First-principles data

Formula & Symmetry & Functional & Remark & HSE06 limiting barrier height from InP at the most stable surface [eV] \\
\hline
(1 1 0)-oriented ZrSi$_2$O$_6$ surface & C2/c & band alignment (HSE06, as a correction to r2SCAN) & about 1.3 eV less on a face of like energy & 2.64 \\